Computed values

We ran r2SCAN+U on GaCrO₃ (C2/c) and found that its density ρ is 5.35 g/cm^3 and its ΔE vs. competing phases is 1 meV per atom.

We ran r2SCAN+rVV10 on AgCuAl₂S₄ (I4̄) and found that its density ρ is 3.76 g/cm^3, its ΔE vs. competing phases is 15 meV per atom and its energy of cohesion is 4.31 eV/atom.

When InSbSe (Pnma) is calculated with DFT-r2SCAN, the density ρ is 5.68 g/cm^3, the ΔE vs. competing phases is -18 meV per atom and the energy of cohesion is 2.96 eV/atom.

We ran DFT-r2SCAN on CdIn₄Sb₄Se (R3m) and found that its density ρ is 5.54 g/cm^3, its ΔE vs. competing phases is 19 meV per atom, its energy of cohesion is 2.66 eV/atom and its DOS at the Fermi level is 0.00 per eV per atom.

We ran DFT-r2SCAN on TcNi7 (Fm-3m) and found that its density ρ is 9.48 g/cm^3, its ΔE vs. competing phases is 102 meV per atom, its energy of cohesion is 4.77 eV/atom and its DOS at the Fermi level is 1.07 per eV per atom.

We ran r2SCAN+rVV10 on rock-salt SrTe (Fm-3m) and found that its density ρ is 4.83 g/cm^3, its ΔE vs. competing phases is -338 meV per atom and its energy of cohesion is 4.26 eV/atom. In the lab, SrTe (Fm-3m) shows a density of 4.83 g/cm³ (rock-salt) and a cohesive energy of 165 kcal/mol.

When sulvanite Cu₃NbTe₄ is calculated with r2SCAN+rVV10, the density ρ is 6.38 g/cm^3, the ΔE vs. competing phases is -80 meV per atom and the energy of cohesion is 3.95 eV/atom.

We ran rev-vdW-DF2 on SbTe (P3̄m1) and found that its density ρ is 6.38 g/cm^3, its ΔE vs. competing phases is 1 meV per atom and its DOS at the Fermi level is 0.02 per eV per atom.

We ran DFT-r2SCAN on Nd₃AuO (Cmcm) and found that its density ρ is 9.04 g/cm^3, its ΔE vs. competing phases is 32 meV per atom and its DOS at the Fermi level is 0.81 per eV per atom.

When Pd₂As (P6̄2m) is calculated with DFT-r2SCAN, the density ρ is 10.18 g/cm^3, the ΔE vs. competing phases is 14 meV per atom, the energy of cohesion is 4.05 eV/atom and the DOS at the Fermi level is 0.54 per eV per atom. In the lab, it shows a density of 10.44 g/cm³ (β, Fe2P type (C22), X-ray density).

We ran DFT-r2SCAN on SrCa3O4 (C2/m) and found that its density ρ is 3.86 g/cm^3, its ΔE vs. competing phases is 24 meV per atom and its energy of cohesion is 5.56 eV/atom.

We ran DFT-r2SCAN on Sr₂GeO₄ (P3̄m1) and found that its density ρ is 4.31 g/cm^3, its ΔE vs. competing phases is 126 meV per atom and its energy of cohesion is 5.31 eV/atom.

We ran r2SCAN+rVV10 on LiSr₃Tl (Pmmn) and found that its density ρ is 4.01 g/cm^3, its ΔE vs. competing phases is 43 meV per atom, its energy of cohesion is 2.18 eV/atom and its DOS at the Fermi level is 0.65 per eV per atom.

When MgZrN₂ (I4₁/amd) is calculated with DFT-r2SCAN, the density ρ is 5.21 g/cm^3, the ΔE vs. competing phases is -112 meV per atom and the energy of cohesion is 5.85 eV/atom.

We ran DFT-r2SCAN on CuAl₃As₂Se₂ (P4̄m2) and found that its density ρ is 4.22 g/cm^3, its ΔE vs. competing phases is 10 meV per atom and its energy of cohesion is 3.86 eV/atom.

We ran r2SCAN+rVV10 on Pb₃Te₄ (R3̄m) and found that its density ρ is 7.92 g/cm^3, its ΔE vs. competing phases is 132 meV per atom, its energy of cohesion is 3.05 eV/atom and its DOS at the Fermi level is 0.59 per eV per atom.

We ran DFT-r2SCAN on SrLaMgRuO₆ (Pc) and found that its density ρ is 6.08 g/cm^3, its ΔE vs. competing phases is -21 meV per atom and its energy of cohesion is 5.76 eV/atom.

When BaLa4Ag5 (P4/mmm) is calculated with DFT-r2SCAN, the density ρ is 7.09 g/cm^3, the ΔE vs. competing phases is 20 meV per atom, the energy of cohesion is 3.46 eV/atom and the DOS at the Fermi level is 0.80 per eV per atom.

We ran DFT-r2SCAN on Gd2Mo4O15 (P-1) and found that its density ρ is 4.88 g/cm^3, its ΔE vs. competing phases is 0 meV per atom and its energy of cohesion is 6.07 eV/atom.

When NaGaW₂O₈ (P2/c) is calculated with r2SCAN+U, the density ρ is 7.04 g/cm^3 and the ΔE vs. competing phases is -11 meV per atom.

When stannite Cu₂CdGeS₄ is calculated with DFT-r2SCAN, the density ρ is 4.62 g/cm^3, the ΔE vs. competing phases is -5 meV per atom and the energy of cohesion is 3.59 eV/atom. As measured, Cu2CdGeS4 (orthorhombic, Pmn21) has a density of 4.6 g/cm³ (calculated from X-ray cell).

When Ti₄GeN₃ (P6₃/mmc) is calculated with DFT-r2SCAN, the density ρ is 5.73 g/cm^3, the ΔE vs. competing phases is 10 meV per atom, the energy of cohesion is 6.24 eV/atom and the DOS at the Fermi level is 0.45 per eV per atom.

When HfSBr (R3m) is calculated with r2SCAN+rVV10, the density ρ is 6.93 g/cm^3, the ΔE vs. competing phases is 156 meV per atom, the energy of cohesion is 5.28 eV/atom and the DOS at the Fermi level is 0.48 per eV per atom.

We ran DFT-PBEsol on V₂SnC MAX phase (P6₃/mmc) and found that its density ρ is 7.33 g/cm^3, its ΔE vs. competing phases is -6 meV per atom and its DOS at the Fermi level is 0.74 per eV per atom.

We ran DFT-HSE06 on Ca₃Bi₂O (Cmcm) and found that its density ρ is 5.70 g/cm^3 and its ΔE vs. competing phases is 29 meV per atom.

We ran DFT-r2SCAN on elpasolite Rb₂KInF₆ and found that its density ρ is 3.84 g/cm^3, its ΔE vs. competing phases is 15 meV per atom and its energy of cohesion is 3.98 eV/atom.

We ran r2SCAN+U on BaV₄O₉ (P4/n) and found that its density ρ is 3.91 g/cm^3 and its ΔE vs. competing phases is 32 meV per atom.

We ran DFT-r2SCAN on HfZr₂N₄ (Pnma) and found that its density ρ is 8.16 g/cm^3, its ΔE vs. competing phases is 16 meV per atom and its energy of cohesion is 7.09 eV/atom.

We ran DFT-r2SCAN on HoCoGe (Pnma) and found that its density ρ is 9.47 g/cm^3 and its DOS at the Fermi level is 0.83 per eV per atom.

When HfTiCN (R3m) is calculated with DFT-r2SCAN, the density ρ is 9.55 g/cm^3, the ΔE vs. competing phases is 53 meV per atom, the energy of cohesion is 7.35 eV/atom and the DOS at the Fermi level is 0.30 per eV per atom.

When rutile SnO₂ is calculated with DFT-r2SCAN, the density ρ is 6.90 g/cm^3, the ΔE vs. competing phases is -514 meV per atom and the energy of cohesion is 4.85 eV/atom. As measured, it has a density of 6.95 g/cm³ (298 K) and a cohesive energy of 1381.1 kJ/mol (standard enthalpy of atomisation at 298 K).

We ran DFT-r2SCAN on Sc₄V₂O₉ (P3̄c1) and found that its density ρ is 4.23 g/cm^3, its ΔE vs. competing phases is 55 meV per atom and its energy of cohesion is 6.80 eV/atom.